First-principles data

1. LaCa2SbO6(001) surface (P2_1/c), t_film = 12.3 Å: DFT (r2SCAN) (remark: doubtful: the cells may differ in a second way, such as a distortion that only some of them made, so their differences needn't come from the stated change) VBM depth below vacuum 4.4 eV
2. ordered In0.5Al0.5P(110) surface (I-42d), t_film = 6.0 Å: N12 computed lowest direct bandgap 0.621 eV; vs experiment: In0.5Al0.5P (alloy, F-43m): smallest direct gap 2.61 eV (film, 6e+17 carriers per cm³, p-type cladding layer in laser structure, photoreflectance)
3. Ga3P2Sb (Cm): DFT (PBEsol) formation energy from the elements -0.2 eV/atom
4. Ti5Te4 (I4/m): vdW-DF3-opt1 (remark: doubtful: it includes the strain energy of another functional's geometry) formation energy from the elements -0.7 eV/atom